DFT results

With EAM (force field), we obtain for NiPt8Fe7 (Cmmm) a volume of 13 Å3/atom.
With LDA, we obtain for TaSTe (P-6m2) a mean density of states in a window of roughly ±0.2 eV centred on EF of 1.082 states/eV per atom.
Calculations on PdIr2 (I4/mmm) (-3% axial strain in the [001] direction) with SCAN yield a mean density of states in a window of roughly ±0.2 eV centred on EF of 1.019 states/eV per atom, an energy difference ΔE with respect to the unstrained lattice of 11.70 meV atom⁻¹ and a uniaxial normal stress (compression negative) of -9.307 GPa.
Calculations on Li3Cu3PAs (P3m1) (-1% uniaxial strain along [1-100]) with PET-OMat-S (machine-learned potential) yield a volume of 14 Å3/atom.